DFT results

compound; case; functional; remark; smallest-magnitude principal value of the ⁶⁷Zn hyperfine tensor [MHz]; zinc-67 hyperfine interaction along the principal axis of intermediate coupling strength [MHz]; zinc-67 hyperfine interaction along the principal axis of strongest coupling [MHz]
zinc oxide; Na–Cu complex (Na_{Zn}–Cu_{Zn}), charge 0, spin 1, about Cs symmetry, nucleus: Zn with 4 O at 1.95 to 2.03 Å, 3.22 Å from the atom with the most spin, mean of 2 alike; HSE; the isotropic part lacks core polarization; -2.18; -3.19; -3.50